Computed values

With r2SCAN, we obtain for the 193Ir Mössbauer parameters of Ir<sub>5</sub>TiY<sub>4</sub> (P4/mmm, #123) a site-averaged isomer shift δ<sub>IS</sub> (rel. to Ir metal) of 1.31 mm/s.
With r2SCAN+rVV10, we obtain for CuLa<sub>2</sub>RbS<sub>4</sub> (Cmcm, #63) a hole effective mass along [100] of 1.3 mₑ, a hole effective mass along the c axis of 5.5 mₑ and a hole effective mass along b of 24 mₑ.
With r2SCAN, we obtain for SnRh<sub>9</sub>Hf<sub>2</sub> (P4/mmm, #123) a density of states at the Fermi level with spin-orbit coupling of 0.75 per eV per atom.
Calculations on Au<sub>2</sub>Ca<sub>5</sub>N<sub>4</sub> (P4/ncc, #130) with r2SCAN + spin-orbit coupling yield a magnitude of the valence-band spin splitting of 0.00 meV, a VB spin-splitting coefficient α of 0.00 eV Å, a conduction-electron spin splitting of 0.00 meV and a conduction-band spin-splitting coefficient α of 0.00 eV Å.
Calculations on C11H9AuCl3N (P-1) with r2SCAN+rVV10 yield a m*<sub>DOS</sub> (electrons) of 15 mₑ, a N<sub>C</sub> (300 K) of 1.5e+21 per cm³, an energy separation to the next conduction band of 0.00 eV, an effective hole mass of 14 mₑ, a density of states effective mass of holes of 10 mₑ and an effective density of states for holes at T = 300 K of 7.9e+20 per cm³.
With r2SCAN + spin-orbit coupling, we obtain for K<sub>2</sub>Sb<sub>4</sub>S<sub>7</sub> (C2/c, #15) a magnitude of the valence-band spin splitting of 0.00 meV, a VB spin-splitting coefficient α of 0.00 eV Å, a conduction-electron spin splitting of 0.00 meV and a conduction-band spin-splitting coefficient α of 0.00 eV Å.
With r2SCAN+U, we obtain for CoCu<sub>6</sub>O<sub>8</sub> (Fm-3m, #225) a magnetic moment of 0.07 μB/atom.
With r2SCAN, we obtain for CoNb (Pnma, #62) an absorptive part ε<sub>2</sub> of the interband dielectric function averaged from 800 to 2500 nm of 49.